DFT results

Compound	System	Theory	Remark	Result
non-crystalline In–Ga–Zn oxide with [In]:[Ga]:[Zn] = 1:2:1	O atom (bonded to 2 Ga and 1 Zn at 1.84 to 2.33 Å), defect-free, quenched sample 7	r2SCAN	such values missed their lab check; a learned potential made the glass	C_Q (e²qQ/h) of ¹⁷O 5.06 MHz; η_Q 0.57
α-cristobalite SiO2(101) with a single-silanol density of 4.9 nm⁻²	band of the Mo-C stretch of CH2 bonded to C and Mo (one mode per cell) at the reacting site after the step O-MoCl4* + BEt3 → O-MoEtCl3* + BEt2Cl (earlier: MoCl5 binds at O-H and loses Cl as HCl), 1.6 nm² cell	r2SCAN+rVV10	not checked against measurements; the product may have lower forms	absolute IR intensity A per cell (E-field perpendicular to the surface) 5.4 km/mol